We ran rev-vdW-DF2 on the reaction Ir(cod)(Cp)* → Ir(Cp)* + cod* on Ir(211) precovered with 7.7 NH per nm² (1.82 nm² cell, cod: 1,5-cyclooctadiene) (remark: DFT didn't follow the whole path) and found that its Ir–C distance in the transition state, breaking bond is 2.09 angstrom, its imaginary frequency of the transition state (magnitude, rigid slab) is 104 cm⁻¹, its Q_ads^TS (Bader, net) is -0.02 e and its ΔZPE‡ (forward) is -0.07 eV.